Calculated properties

At the r2SCAN+rVV10 level, rock-salt NbN (100) on tetragonal CsN₃ (112) (remark: this method failed a lab check: work of separation) shows a work of separation of 0.589 J/m².

According to r2SCAN+rVV10, P-Ti₃AlC (100) on face-centered cubic Ac (100) has a work of separation of 2.12 J/m², a shortest distance across of 2.62 Å and a contact potential of 1.78 eV.

At the r2SCAN+rVV10 level, B3 AlSb (110) on orthorhombic ScAlN₂ (110) [wurtzite (10-10)] shows a work of separation of 1.36 J/m², a shortest distance across of 1.86 Å and an interface dipole of 2.18 eV.

At the r2SCAN+rVV10 level, cubic MgS (100) on orthorhombic Si₂CN₄ (100) shows a work of separation of 0.676 J/m², a shortest distance across of 2.02 Å and an interface dipole of -1.53 eV.

According to r2SCAN+rVV10, rhombohedral Y₂C (0001) on hexagonal PtSb (101̄0) has a work of separation of 2.30 J/m², a shortest distance across of 2.83 Å and a contact potential of -0.680 eV.

According to r2SCAN+rVV10, bcc Cr (100) on cubic TiC (100) has a work of separation of 4.24 J/m², a shortest distance across of 2.00 Å and a contact potential of -0.734 eV.

At the r2SCAN+rVV10 level, trigonal MgCl₂ (0001) on orthorhombic PdF₄ (100) shows a work of separation of 0.134 J/m², a shortest distance across of 2.80 Å and an interface dipole of -1.70 eV.

According to r2SCAN+rVV10, tetragonal BaSrTi₂O₆ (110) [perovskite (100)] on tetragonal Pb₂ZrTiO₆ (110) [perovskite (100)] has a work of separation of 2.66 J/m², a shortest distance across of 1.96 Å and an interface dipole of -2.09 eV.

At the r2SCAN+rVV10 level, hexagonal WS₂ (0001) on rhombohedral MgTiO₃ (0001) shows a work of separation of 0.410 J/m², a shortest distance across of 2.80 Å and an interface dipole of -0.197 eV.

According to r2SCAN+rVV10, tetragonal MnIr (110) on B2 TmTl (110), coincidence cell 4 has a work of separation of 3.31 J/m², a shortest distance across of 2.64 Å and a contact potential of 1.12 eV.

At the r2SCAN+rVV10 level, monoclinic CuAl (001) on orthorhombic CaZrO₃ (010) (remark: this method failed a lab check: work of separation) shows a work of separation of 1.61 J/m².

According to r2SCAN+rVV10, monoclinic MnPS₃ (001) on hexagonal Si₃N₄ (101̄0) has a work of separation of 0.543 J/m², a shortest distance across of 2.41 Å and an interface dipole of -1.31 eV.

At the r2SCAN+rVV10 level, P21/c ZnAs2(100) on Fm-3m HgF2(100) shows a work of separation of 1.34 J/m², a shortest distance across of 2.01 Å and an interface dipole of -2.90 eV.

At the r2SCAN+rVV10 level, F-43m ZnTe(110) on C2/m SrBi2O4(100), fit 2 shows a work of separation of 0.252 J/m², a shortest distance across of 1.97 Å and an interface dipole of 1.23 eV.

According to r2SCAN+rVV10, cubic TiN (100) on cubic Na₂S (111) (remark: this method failed a lab check: work of separation) has a work of separation of 0.374 J/m².

According to r2SCAN+rVV10, orthorhombic ScAlN₂ (010) [wurtzite (10-10)] on CaFe2O4-type SrY₂O₄ (001) has a work of separation of 1.94 J/m², a shortest distance across of 2.08 Å and an interface dipole of 0.421 eV.